According to HSE06, the C11H11NO5Zn (10-2) surface [P-1] (top layer H (out of COH2), then CH2 (out of C5H3), a half-occupied layer of H, O (out of O2H), a half-occupied layer of H, OH (out of O2H), a half-occupied layer of H, N, C4H (out of C5H3), C, ZnCH, O, 3 C, COH (out of COH2) and H, from the bulk band edges) has an ionization energy of 6.67 eV.